## CaO<sub>4</sub>Cl<sub>2</sub>, neutral vacant chlorine site in a sheet, supercell of 28 atoms
r²SCAN+rVV10 results
net spin moment of the cell: 1 μB
largest spin moment on one atom: 0.345 μB

## Na<sub>2</sub>MnTeO<sub>6</sub> (R3), vanadium replacing manganese, substituted fraction x = 1/4
r²SCAN+rVV10 results
net spin moment of the cell: 10 μB
largest spin moment on one atom: 2.629 μB

## molybdenum trichloride oxide (C2), neutral vacant chlorine site (site 1 of 3), supercell of 30 atoms
rVV10 results
net spin moment of the cell: 7 μB
largest spin moment on one atom: 0.642 μB

## rhombohedral UCaO<sub>4</sub>, neutral interstitial fluorine, supercell of 24 atoms
optB86b-vdW+U results
net spin moment of the cell: 1.001 μB
largest spin moment on one atom: 0.179 μB

## Na<sub>2</sub>GeS<sub>3</sub> (P2<sub>1</sub>/c), gallium replacing germanium, 25% Ga-doped
DFT (PBEsol) results
remark: doubtful: the moment doesn't fit the electron count, so bands are partly filled on this k-mesh
net spin moment of the cell: 0.841 μB
largest spin moment on one atom: 0.208 μB

## clausthalite (lead monoselenide), titanium replacing lead, substituted fraction x = 1/16
RS-DDH results
remark: doubtful
net spin moment of the cell: 2 μB
largest spin moment on one atom: 1.465 μB

## Na<sub>5</sub>NpO<sub>6</sub> (C2/m), neutral vacant oxygen site (site 2 of 2), supercell of 36 atoms
HLE17 results
net spin moment of the cell: 2 μB
largest spin moment on one atom: 1.530 μB

## β-HgS (F-43m), Mn substituting for Hg, 1 in 16
AM05 results
net spin moment of the cell: 4.927 μB
largest spin moment on one atom: 4.145 μB

## InAl<sub>3</sub>As<sub>2</sub>Sb<sub>2</sub> (Cmm2), neutral vacant arsenic site, supercell of 32 atoms
HSE03 results
net spin moment of the cell: 1 μB
largest spin moment on one atom: 0.083 μB

## NaCd<sub>2</sub>InS<sub>4</sub> (I-42m), neutral sodium-on-indium antisite defect, supercell of 32 atoms
TASK results
net spin moment of the cell: 1.927 μB
largest spin moment on one atom: 0.220 μB

## Al<sub>8</sub>P<sub>3</sub>As<sub>4</sub>Sb (Pm), neutral vacant antimony site, supercell of 64 atoms
SCAN results
net spin moment of the cell: 1 μB
largest spin moment on one atom: 0.062 μB

## Ba<sub>2</sub>MnS<sub>3</sub> (Pnma), aluminum replacing manganese, 25% Al-doped
mBEEF results
remark: not the ground state; doubtful: the moment doesn't fit the electron count, so bands are partly filled on this k-mesh
net spin moment of the cell: 14.66 μB
largest spin moment on one atom: 4.332 μB

## Hg<sub>2</sub>NiTeO<sub>6</sub> (R-3), aluminum replacing mercury, substituted fraction x = 1/8
SOGGA results
remark: not the ground state; doubtful: the moment doesn't fit the electron count, so bands are partly filled on this k-mesh
net spin moment of the cell: 7.459 μB
largest spin moment on one atom: 1.503 μB

## NbVO<sub>5</sub> (Pnma), manganese replacing vanadium, substituted fraction x = 1/4
r²SCAN+rVV10 results
net spin moment of the cell: 2 μB
largest spin moment on one atom: 1.436 μB

## MgZn<sub>2</sub>S<sub>3</sub> (Pmn2<sub>1</sub>), antimony replacing sulfur (next to 1 Mg and 3 Zn), substituted fraction x = 1/12
r²SCAN+rVV10 results
remark: doubtful
net spin moment of the cell: 0.333 μB
largest spin moment on one atom: 0.088 μB

## Hf3NbMn8 (P3m1), Mo substituting for Hf (next to 1 Hf, 12 Mn and 3 Nb), 1 in 9
rev-vdW-DF2 results
remark: doubtful
net spin moment of the cell: 3.536 μB